Computed values

Within ωB97M-V/SMD//B3LYP-D4, the second transition state in the aqueous cleavage of the Si-N bond of Si(OPO(OH)2)(OH)2-NHSiH3 (a cluster model of nitride in phosphoric acid) by OH⁻ (3 further explicit waters, etchant at 1 mol/L, associative path; at this point: Si-N breaks) is found to have a Si-N Wiberg bond order (bond to the leaving group) of 0.17, a q<sub>IAO</sub>(central Si) of 1.89 e and an IAO charge q(N) of the leaving atom of -0.98 e.

Within ωB97M-V/SMD//B3LYP-D4, the initial intermediate in the scission of the Si-N bond of Si(NH<sub>2</sub>)<sub>2</sub>F-NHSiH<sub>3</sub>, a molecular model of silicon nitride, by HCl(aq) (3 further explicit waters, etchant at 1 mol/L, its parts already together, associative path; at this point: adduct) is found to have a Si-N Wiberg bond order (bond to the leaving group) of 0.77, a q<sub>IAO</sub>(central Si) of 1.81 e, an IAO charge q(N) of the leaving atom of -1.19 e and a WBI of the newly formed Si–O bond of 0.43.

the first transition state in the aqueous cleavage of the Si-N bond of Si(NHSiH3)2(OH)-NHSiH3 (a cluster model of silicon nitride) by OH⁻ (3 further explicit waters, etchant at 1 mol/L, associative path; at this point: Si-O forms) was studied in ωB97M-V/SMD//B3LYP-D4, where its Si-N Wiberg bond order (bond to the leaving group) equals 0.76, its q<sub>IAO</sub>(central Si) equals 1.75 e, its IAO charge q(N) of the leaving atom equals -1.18 e and its Wiberg bond index (WBI) for the incipient Si–O bond equals 0.17.

Within ωB97M-V/SMD//B3LYP-D4, the fourth intermediate in the aqueous cleavage of the Si-N bond of Si(SiH3)(NH2)2-NHSiH3 (a cluster model of silicon-rich nitride) by water (helped by H3PO4) (3 further explicit waters, etchant at 1 mol/L, associative path; at this point: adduct) is found to have a Si-N Wiberg bond order (bond to the leaving group) of 0.44, a q<sub>IAO</sub>(central Si) of 1.35 e, an IAO charge q(N) of the leaving atom of -0.95 e and a WBI of the newly formed Si–O bond of 0.71.

the fourth transition state in the aqueous cleavage of the Si-N bond of SiF3-NHSiH3 (a cluster model of silicon nitride) by acetic acid (3 further explicit waters, etchant at 1 mol/L, associative path; at this point: Si-O forms) was studied in ωB97M-V/SMD//B3LYP-D4, where its Si-N Wiberg bond order (bond to the leaving group) equals 0.47, its q<sub>IAO</sub>(central Si) equals 1.97 e, its IAO charge q(N) of the leaving atom equals -0.94 e and its Wiberg bond index (WBI) for the incipient Si–O bond equals 0.14.

the intermediate in the aqueous cleavage of the Si-N bond of Si(OH)3-NHSi(CH3)3 (a cluster model of SiCN) by water (3 further explicit waters, in pure water, associative path; at this point: adduct) was studied in ωB97M-V/SMD//B3LYP-D4, where its Si-N Wiberg bond order (bond to the leaving group) equals 0.42, its q<sub>IAO</sub>(central Si) equals 1.85 e and its IAO charge q(N) of the leaving atom equals -0.91 e.

the second intermediate in the aqueous cleavage of the Si-N bond of SiF-NH at a corner of the cage Si4(NH)6, whose other corners bear H (a cluster model of silicon nitride) by water (3 further explicit waters, in pure water, associative path; at this point: adduct) was studied in ωB97M-V/SMD//B3LYP-D4, where its Si-N Wiberg bond order (bond to the leaving group) equals 0.37, its q<sub>IAO</sub>(central Si) equals 1.81 e, its IAO charge q(N) of the leaving atom equals -0.95 e and its WBI of the newly formed Si–O bond equals 0.72.

the fourth transition state in the aqueous cleavage of the Si-N bond of Si(NH2)3-NHSi(OH)3 (a cluster model of silicon nitride) by HF (3 further explicit waters, etchant at 1 mol/L, associative path; at this point: Si-N breaks) was studied in ωB97M-V/SMD//B3LYP-D4, where its Si-N Wiberg bond order (bond to the leaving group) equals 0.19, its q<sub>IAO</sub>(central Si) equals 1.81 e and its IAO charge q(N) of the leaving atom equals -1.01 e.

Within ωB97M-V/SMD//B3LYP-D4, the second intermediate in the aqueous cleavage of the Si-N bond of Si(CH3)2(NH2)-NHSiH3 (a cluster model of SiCN) by water (helped by H3PO4) (3 further explicit waters, etchant at 1 mol/L, associative path; at this point: adduct) is found to have a Si-N Wiberg bond order (bond to the leaving group) of 0.39, a q<sub>IAO</sub>(central Si) of 1.60 e, an IAO charge q(N) of the leaving atom of -0.94 e and a WBI of the newly formed Si–O bond of 0.74.

Within ωB97M-V/SMD//B3LYP-D4, the fourth transition state in the aqueous cleavage of the Si-N bond of Si(NH2)F2-N(SiH3)2 (a cluster model of silicon nitride) by HF (3 further explicit waters, etchant at 1 mol/L, associative path; at this point: Si-N breaks) is found to have a Si-N Wiberg bond order (bond to the leaving group) of 0.14, a q<sub>IAO</sub>(central Si) of 1.97 e and an IAO charge q(N) of the leaving atom of -1.16 e.

Within ωB97M-V/SMD//B3LYP-D4, the first transition state in the aqueous cleavage of the Si-N bond of Si(NH2)2F-NHSiH3 (a cluster model of silicon nitride) by F⁻ (1 further explicit water, etchant at 1 mol/L, associative path; at this point: Si-F forms) is found to have a Si-N Wiberg bond order (bond to the leaving group) of 0.76, a q<sub>IAO</sub>(central Si) of 1.84 e, an IAO charge q(N) of the leaving atom of -1.21 e and a Wiberg bond index (WBI) for the incipient Si–F bond of 0.09.

Within ωB97M-V/SMD//B3LYP-D4, the first transition state in the aqueous cleavage of the Si-N bond of Si(NHSiH3)2(NH2)-NH2 (a cluster model of silicon nitride) by acid hydrolysis with H3O⁺ (3 further explicit waters, etchant at 1 mol/L, associative path; at this point: Si-O forms) (remark: the vibrations don't confirm a saddle) is found to have a Si-N Wiberg bond order (bond to the leaving group) of 0.82, a q<sub>IAO</sub>(central Si) of 1.75 e, an IAO charge q(N) of the leaving atom of -1.00 e and a Wiberg bond index (WBI) for the incipient Si–O bond of 0.11.

the first intermediate in the aqueous cleavage of the Si-N bond of Si(OH)3-NHSiH3 (a cluster model of silicon nitride) by HO2⁻ (keeping its O-O bond) (3 further explicit waters, etchant at 1 mol/L, associative path; at this point: adduct) was studied in ωB97M-V/SMD//B3LYP-D4, where its Si-N Wiberg bond order (bond to the leaving group) equals 0.72, its q<sub>IAO</sub>(central Si) equals 1.82 e and its IAO charge q(N) of the leaving atom equals -1.19 e.

Within ωB97M-V/SMD//B3LYP-D4, the fourth transition state in the aqueous cleavage of the Si-N bond of Si(NH2)2F-NHSiH3 (a cluster model of silicon nitride) by acid hydrolysis with H3O⁺ (2 further explicit waters, etchant at 1 mol/L, associative path; at this point: 2 H transfers) is found to have a Si-N Wiberg bond order (bond to the leaving group) of 0.59, a q<sub>IAO</sub>(central Si) of 1.80 e and an IAO charge q(N) of the leaving atom of -1.12 e.

the third transition state in the aqueous cleavage of the Si-N bond of Si(NH2)2F-NH2 (a cluster model of silicon nitride) by water (helped by H3PO4) (3 further explicit waters, etchant at 1 mol/L, associative path; at this point: 2 H transfers) was studied in ωB97M-V/SMD//B3LYP-D4, where its Si-N Wiberg bond order (bond to the leaving group) equals 0.46, its q<sub>IAO</sub>(central Si) equals 1.88 e and its IAO charge q(N) of the leaving atom equals -0.77 e.

Within ωB97M-V/SMD//B3LYP-D4, the fourth intermediate in the aqueous cleavage of the Si-N bond of Si(NH2)F2-N(SiH3)2 (a cluster model of silicon nitride) by HF2⁻ (3 further explicit waters, etchant at 1 mol/L, associative path; at this point: adduct) is found to have a Si-N Wiberg bond order (bond to the leaving group) of 0.60, a q<sub>IAO</sub>(central Si) of 1.88 e, an IAO charge q(N) of the leaving atom of -1.33 e and a WBI of the newly formed Si–O bond of 0.53.

the first transition state in the aqueous cleavage of the Si-N bond of Si(OSiH3)3-NHSiH3 (a cluster model of silicon oxynitride) by H3PO4 (3 further explicit waters, etchant at 1 mol/L, associative path; at this point: Si-O forms) was studied in ωB97M-V/SMD//B3LYP-D4, where its Si-N Wiberg bond order (bond to the leaving group) equals 0.57, its q<sub>IAO</sub>(central Si) equals 1.87 e, its IAO charge q(N) of the leaving atom equals -0.95 e and its Wiberg bond index (WBI) for the incipient Si–O bond equals 0.23.

the first transition state in the aqueous cleavage of the Si-N bond of Si(NH2)2(OH)-NHSiH3 (a cluster model of silicon nitride) by HO2⁻ (keeping its O-O bond) (3 further explicit waters, etchant at 1 mol/L, associative path; at this point: Si-O forms) was studied in ωB97M-V/SMD//B3LYP-D4, where its Si-N Wiberg bond order (bond to the leaving group) equals 0.72, its q<sub>IAO</sub>(central Si) equals 1.74 e, its IAO charge q(N) of the leaving atom equals -1.20 e and its Wiberg bond index (WBI) for the incipient Si–O bond equals 0.16.

the first intermediate in the aqueous cleavage of the Si-N bond of Si(OH)3-N(SiH3)2 (a cluster model of silicon nitride) by water (helped by ethylenediamine) (3 further explicit waters, etchant at 1 mol/L, associative path; at this point: adduct) was studied in ωB97M-V/SMD//B3LYP-D4, where its Si-N Wiberg bond order (bond to the leaving group) equals 0.67, its q<sub>IAO</sub>(central Si) equals 1.81 e and its IAO charge q(N) of the leaving atom equals -1.32 e.

Within ωB97M-V/SMD//B3LYP-D4, the eighth transition state in the aqueous cleavage of the Si-N bond of Si(NH2)2F-NHSiH3 (a cluster model of silicon nitride) by water (helped by H2SO4) (3 further explicit waters, etchant at 1 mol/L, its parts already together, associative path; at this point: H transfer) is found to have a Si-N Wiberg bond order (bond to the leaving group) of 0.47, a q<sub>IAO</sub>(central Si) of 1.81 e and an IAO charge q(N) of the leaving atom of -0.94 e.

Within ωB97M-V/SMD//B3LYP-D4, the third intermediate in the aqueous cleavage of the Si-N bond of Si(NH2)2F-NHSiH3 (a cluster model of silicon nitride) by NH2O⁻ (3 further explicit waters, etchant at 1 mol/L, associative path; at this point: adduct) is found to have a Si-N Wiberg bond order (bond to the leaving group) of 0.61, a q<sub>IAO</sub>(central Si) of 1.75 e and an IAO charge q(N) of the leaving atom of -1.20 e.

Within ωB97M-V/SMD//B3LYP-D4, the second transition state in the aqueous cleavage of the Si-N bond of Si(NHSiH3)(NH2)2-NHSiH3 (a cluster model of silicon nitride) by F⁻ (3 further explicit waters, etchant at 1 mol/L, associative path; at this point: H transfer) is found to have a Si-N Wiberg bond order (bond to the leaving group) of 0.47, a q<sub>IAO</sub>(central Si) of 1.74 e and an IAO charge q(N) of the leaving atom of -1.04 e.

the second reaction intermediate for Si–N bond cleavage by HCl in the silicon nitride cluster model Si(NH<sub>2</sub>)<sub>2</sub>(OH)-NHSiH<sub>3</sub> in aqueous solution (3 further explicit waters, etchant at 1 mol/L, its parts already together, associative path; at this point: adduct) was studied in ωB97M-V/SMD//B3LYP-D4, where its Si-N Wiberg bond order (bond to the leaving group) equals 0.41, its q<sub>IAO</sub>(central Si) equals 1.79 e and its IAO charge q(N) of the leaving atom equals -0.93 e.

the fifth transition state in the aqueous cleavage of the Si-N bond of Si(NH2)2F-NHSiH3 (a cluster model of silicon nitride) by H3PO4 (6 further explicit waters, etchant at 1 mol/L, associative path; at this point: H transfer) was studied in ωB97M-V/SMD//B3LYP-D4, where its Si-N Wiberg bond order (bond to the leaving group) equals 0.48, its q<sub>IAO</sub>(central Si) equals 1.80 e and its IAO charge q(N) of the leaving atom equals -0.93 e.